Computed values

- α-In2Se3-type In2S3 bilayer with AcBbA BcCaB stacking and the fourfold-coordinated cations of both layers next to the interface, P_⊥ = 1 GPa, sites bottom → top, anions uppercase: DFT-LDA (remark: not checked against measurements; a layer's own planes slip at some shifts, so it may keep its form only by symmetry) interlayer separation measured between the facing planes of atoms 2.677 Å, out-of-plane potential difference (top minus bottom, in vacuum) 10.4 mV, frequency of the shearing vibration between rigid layers 19.5 cm-1, interlayer breathing mode of rigid layers 33.1 cm-1, V_top − V_bottom (mean electrostatic potential at each layer's atoms) 9.4 mV
- a bilayer of MoSSe (Se-Mo-S from the bottom) on MoSSe (S-Mo-Se from the bottom) in AbA BcB stacking, under a vertical pressure of 8 GPa, sites lettered from the bottom, anions in capitals: DFT-LDA (remark: not checked against measurements) interlayer separation measured between the facing planes of atoms 2.622 Å, out-of-plane potential difference (top minus bottom, in vacuum) -119.9 mV, frequency of the shearing vibration between rigid layers 40.1 cm-1, interlayer breathing mode of rigid layers 66.0 cm-1, energy splitting of the two highest occupied bands at K 165 meV, V_top − V_bottom (mean electrostatic potential at each layer's atoms) -109.8 mV